slab model of the monoclinic ZrO₂ (101) surface (P21/c, free-standing, 3 cation layers), clean surface by r²SCAN+rVV10 (remark: not checked against measurements; it may have no barrier to the lower form; only metastable; the k-mesh can miss a band edge) => E_vac − E_VBM averaged over both surfaces 6.89 eV, χ (mean of both faces) 3.01 eV, calculated band gap Eg (counting any surface states) 3.9 eV
free-standing (100) slab of antipolar orthorhombic (Pbca) Hf₀.₅Zr₀.₅O₂ with 6 cation layers, Miller indices referred to a 10.0 × 5.2 × 5.1 Å cell, alternating Hf and Zr planes, 2 O each replaced by 2 F per surface per 27 Å² cell by r²SCAN+rVV10 (remark: not checked against measurements; the k-mesh can miss a band edge) => E_vac − E_VBM averaged over both surfaces 7.71 eV, χ (mean of both faces) 3.39 eV, calculated band gap Eg (counting any surface states) 4.3 eV